amorphous In-Ga-O with In:Ga = 3:1, In atom (neighbours O at 2.05, 2.13, 2.21 and 2.33 Å; H at 1.79 Å; nearest metal In at 3.14 Å; 1.79 Å from the defect) at interstitial H (charge -1; as H on metal; nearest metals In at 1.8 Å, Ga at 2.1 Å, In at 2.7 Å, In at 2.9 Å and In at 3.3 Å) by r2SCAN ΔSCF (remark: not checked against measurements; a learned potential made the glass; usually not the lowest form at this charge; without the cell's charged background, about 0.2 eV higher per unit of positive charge) => In 3d BE shift vs. mean In BE of the defect-free film -0.21 eV
amorphous In-Ga-Zn-O (In:Ga:Zn = 1:3:2), In atom (with a share of the trapped electrons; neighbours O at 2.07, 2.19 and 2.20 Å; nearest metal Ga at 2.54 Å; 2.72 Å from the defect) at interstitial H (charge -1; as a hydroxyl; nearest metals Ga at 2.4 Å, Ga at 2.7 Å, Ga at 2.7 Å, In at 2.7 Å and In at 2.8 Å) by LAK ΔSCF on r2SCAN geometries (remark: not checked against measurements; a learned potential made the glass; metals trap two of the electrons, and in HSE06 such forms are almost never as stable as charge +1; without the cell's charged background, about 0.2 eV higher per unit of positive charge) => In 3d BE shift vs. mean In BE of the defect-free film -0.11 eV
InGaZnO$_{4}$ (amorphous, quench rate = 3 K/ps), In atom (with a share of the trapped electrons; neighbours O at 2.07, 2.14, 2.20, 2.28 and 2.43 Å; nearest metal In at 2.85 Å; 1.89 Å from the defect) at an O vacancy with one H 2.9 Å away (charge -1; as H on metal; the missing O was bonded to 3 In; the metals nearest to the vacant site are In at 1.9 Å, In at 1.9 Å, In at 2.0 Å, Zn at 2.9 Å and Ga at 3.5 Å) by HSE06 ΔSCF on r2SCAN geometries (remark: not checked against measurements; a learned potential made the glass; metals trap two of the electrons, and in HSE06 such forms are almost never as stable as charge +1; includes a lasting rearrangement of the glass; without the cell's charged background, about 0.2 eV higher per unit of positive charge) => In 3d BE shift vs. mean In BE of the defect-free film -0.55 eV
amorphous In-Ga-O with In:Ga = 1:2, In atom (with a share of the trapped electrons; neighbours O at 2.13, 2.24, 2.25 and 2.31 Å; nearest metal Ga at 2.78 Å; 2.2 Å from the defect) at an O vacancy (charge 0; the missing O was bonded to 3 Ga; nearest metals Ga at 1.5 Å, In at 2.2 Å, Ga at 2.8 Å, Ga at 2.9 Å and Ga at 3.4 Å) by HSE06 ΔSCF on r2SCAN geometries (remark: not checked against measurements; a learned potential made the glass) => In 3d BE shift vs. mean In BE of the defect-free film -0.58 eV
amorphous In-Ga-Zn-O (In:Ga:Zn = 4:1:1), In atom (with a share of the trapped electrons; neighbours O at 2.06, 2.20, 2.25 and 2.38 Å; nearest metal In at 2.92 Å; 1.62 Å from the defect) at an O vacancy with one H 4.1 Å away (charge -1; as H on metal; the missing O was bonded to 3 In and 1 Ga; the metals nearest to the vacant site are In at 1.6 Å, In at 1.7 Å, In at 2.5 Å, In at 3.3 Å and In at 3.4 Å) by LAK ΔSCF on r2SCAN geometries (remark: not checked against measurements; a learned potential made the glass; it may ionize in a larger cell; metals trap two of the electrons, and in HSE06 such forms are almost never as stable as charge +1; without the cell's charged background, about 0.2 eV higher per unit of positive charge) => In 3d BE shift vs. mean In BE of the defect-free film -0.82 eV
amorphous In-Ga oxide (In:Ga = 2:1), In atom (neighbours O at 2.10, 2.11, 2.17, 2.27 and 2.35 Å; H at 1.89 Å; nearest metal Ga at 3.16 Å; 1.89 Å from the defect) at an O vacancy holding one H (charge +1; as H on metal; the missing O was bonded to 3 In and 1 Ga; nearest metals In at 2.2 Å, In at 2.2 Å, In at 2.2 Å, Ga at 2.3 Å and Ga at 4.0 Å) by r2SCAN ΔSCF (remark: not checked against measurements; a learned potential made the glass; without the cell's charged background, about 0.2 eV higher per unit of positive charge) => In 3d BE shift vs. mean In BE of the defect-free film 0.03 eV
amorphous In-Ga-Zn-O (In:Ga:Zn = 5:1:6), In atom (with a share of the trapped electrons; neighbours O at 2.10, 2.13, 2.22 and 2.27 Å; nearest metal Zn at 2.84 Å; 2.43 Å from the defect) at an O vacancy holding one H (charge -1; as H on metal; the missing O was bonded to 1 In and 2 Zn; nearest metals Zn at 1.9 Å, Zn at 2.0 Å, In at 2.4 Å, In at 2.7 Å and Zn at 2.8 Å) by HSE06 ΔSCF on r2SCAN geometries (remark: not checked against measurements; a learned potential made the glass; metals trap two of the electrons, and in HSE06 such forms are almost never as stable as charge +1; without the cell's charged background, about 0.2 eV higher per unit of positive charge) => In 3d BE shift vs. mean In BE of the defect-free film -0.08 eV
zinc-blende InP (F-43m), Ir on In's site, charge +2, atom: In with 4 P at 2.54 to 2.66 Å, 4.1 Å from the defect by PBEsol ΔSCF on r2SCAN geometries (remark: such values missed their lab check, which had only other elements; one k-point can split like atoms by about 0.3 eV) => In 3d core-level shift relative to the perfect crystal 0.35 eV
a-SiO$_{2}$ on a-InGaZnO$_{4}$ (model 2), In atom (bonded to 6 O at 2.01 to 2.48 Å; 1.6 Å from the defect's centre; 2.5 Å into the amorphous InGaZnO4 from the interface) at a Ga vacancy with added H (charge 0; 1.3 Å into the amorphous InGaZnO4 from the interface) in a stack by r2SCAN ΔSCF on HSE06 geometries (remark: atoms' shifts narrowly missed their lab check; one small model of the interface; includes a wider rearrangement of the stack; atoms move off their sites) => In 3d binding energy shift with respect to the same atom without the defect -0.77 eV
amorphous In-Zn-O with In:Zn = 5:1, In atom (neighbours O at 2.05, 2.08, 2.15, 2.43 and 2.45 Å; H at 1.90 Å; nearest metal In at 3.13 Å; 1.9 Å from the defect) at an O vacancy holding one H (charge +1; as H on metal; the missing O was bonded to 4 In; nearest metals In at 2.0 Å, In at 2.3 Å, In at 2.5 Å, In at 2.9 Å and Zn at 3.4 Å) by HSE06 ΔSCF on r2SCAN geometries (remark: not checked against measurements; a learned potential made the glass; without the cell's charged background, about 0.2 eV higher per unit of positive charge) => In 3d BE shift vs. mean In BE of the defect-free film -0.10 eV
amorphous In-Ga-Zn-O (In:Ga:Zn = 2:1:3), In atom (neighbours O at 2.18, 2.20, 2.21, 2.23 and 2.33 Å; H at 1.89 Å; nearest metal Zn at 2.99 Å; 1.89 Å from the defect) at an O vacancy holding one H (charge +1; as H on metal; the missing O was bonded to 3 In; nearest metals In at 2.1 Å, In at 2.2 Å, In at 2.6 Å, Ga at 2.7 Å and Ga at 3.2 Å) by r2SCAN ΔSCF (remark: not checked against measurements; a learned potential made the glass; without the cell's charged background, about 0.2 eV higher per unit of positive charge) => In 3d BE shift vs. mean In BE of the defect-free film 0.28 eV
amorphous-phase In$_{2}$O$_{3}$, In atom (with a share of the trapped electrons; neighbours O at 2.07, 2.11, 2.26 and 2.28 Å; nearest metal In at 3.14 Å; 1.95 Å from the defect) at an O vacancy (charge 0; the missing O was bonded to 4 In; nearest metals In at 2.0 Å, In at 2.2 Å, In at 2.5 Å, In at 2.5 Å and In at 3.4 Å) by HSE06 ΔSCF on r2SCAN geometries (remark: not checked against measurements; a learned potential made the glass; it may ionize in a larger cell) => In 3d BE shift vs. mean In BE of the defect-free film -0.72 eV
a-HfO$_{2}$ on a-InGaZnO$_{4}$, In atom (bonded to 3 O at 2.30 to 2.34 Å; 2.8 Å from the defect's centre; 0.1 Å into the amorphous InGaZnO4 from the interface) at an O vacancy (charge 0; 1.9 Å into the amorphous HfO2 from the interface) in a stack by PBEsol ΔSCF on HSE06 geometries (remark: atoms' shifts narrowly missed their lab check; one small model of the interface; includes a wider rearrangement of the stack; atoms move off their sites; the carrier is trapped on other atoms nearby) => In 3d binding energy shift with respect to the same atom without the defect -0.95 eV, In 3d ΔBE, initial-state part (with defect minus without, same atom) -0.46 eV, final-state component of the In 3d CLS vs. the same atom in the defect-free cell -0.49 eV
amorphous In-Ga-O with In:Ga = 1:5, In atom (neighbours O at 2.07, 2.09, 2.10, 2.11 and 2.33 Å; nearest metal Ga at 2.99 Å; 2.66 Å from the defect) at interstitial H (charge +1; as a hydroxyl; nearest metals Ga at 2.3 Å, In at 2.4 Å, Ga at 2.5 Å, In at 2.7 Å and Ga at 2.8 Å) by LAK ΔSCF on r2SCAN geometries (remark: not checked against measurements; a learned potential made the glass; without the cell's charged background, about 0.2 eV higher per unit of positive charge) => In 3d BE shift vs. mean In BE of the defect-free film -0.13 eV
amorphous In-Zn-O with In:Zn = 2:1, In atom (neighbours O at 2.04, 2.15, 2.16, 2.21 and 2.24 Å; nearest metal Zn at 3.15 Å; 2.49 Å from the defect) at an O vacancy (charge +2; the missing O was bonded to 3 In and 1 Zn; nearest metals Zn at 2.0 Å, In at 2.4 Å, In at 2.5 Å, In at 2.6 Å and In at 3.3 Å) by HSE06 ΔSCF on r2SCAN geometries (remark: not checked against measurements; a learned potential made the glass; without the cell's charged background, about 0.2 eV higher per unit of positive charge) => In 3d BE shift vs. mean In BE of the defect-free film 0.28 eV
monoclinic gallium oxide, indium–titanium defect pair (In$_{\mathrm{Ga}}$–Ti$_{\mathrm{Ga}}$), charge +1, on the Ga site with 6 O at 1.94 to 2.07 Å, atom: In with 6 O at 2.06 to 2.22 Å, part of the defect by r2SCAN ΔSCF (remark: such values missed their lab check, which had only other elements) => In 3d XPS chemical shift vs. In on the Ga site (q = 0) 0.51 eV, In 3d initial-state CLS vs. In_Ga (q = 0) 0.54 eV, final-state contribution to the In 3d core-level shift relative to In on the Ga site in charge state 0 -0.03 eV